Simulation summary

hybrid DFT (HSE06) predicts that LaMn₇O₁₂ (Im-3) (at 8 GPa) has a calculated band gap of 0.00 eV.
DFT-PBEsol gives Zr₄FeNiAs₂ (Pm) a calculated band gap of 0.00 eV.
PBEsol+DMFT gives V₄AuAsO₂ (P-6m2) (on the lattice of Ti4AuAsO2) a calculated band gap of 0.00 eV.
hybrid DFT (HSE06) predicts that Ta3Nb2Fe (Cmmm) (spins alternating (110) planes) has a calculated band gap of 0.00 eV.
DD-r²SCANH gives cubic perovskite rubidium cadmium fluoride a calculated band gap of 8.04 eV.
PBEsol+D3 predicts that ordered AlTe₀.₅Se₀.₅ (P3m1) has a calculated band gap of 0.80 eV.
B3LYP predicts that ordered Mg₀.₂₅Hg₀.₅Zn₀.₂₅Te (Pmm2) (-3% uniaxial strain along [001], other dimensions held) has a calculated band gap of 1.53 eV.
HSE06+D3(BJ) predicts that In₂STe₂ (C2/m) has a calculated band gap of 1.96 eV.